Calculated properties

HISS run on rhombohedral Cd4 Hg1 Se2 Te3 (space group R3m), on the lattice of HgZn4Se2Te3 finished: computed band gap = 1.35 eV
HSEsol run on tetragonal Ga1 In2 Zr3 (space group P4/mmm) finished: computed band gap = 0.00 eV
HSE06 run on triclinic Al2 As2 B2 N1 P1 (space group P1) finished: computed band gap = 0.68 eV
LDA run on orthorhombic Al1 Mg1 Y2 (space group Immm) finished: computed band gap = 0.00 eV